Simulation summary

Formula  Space group  System  Functional  D(E) averaged from about 0.4 eV below to about 0.4 eV above EF [states/eV per atom]
In3 Ir1 Rh1 Ti3  P6̄, #174  neutral vacancy on the Ti sublattice, 24-site supercell  HSE06 hybrid DFT  0.435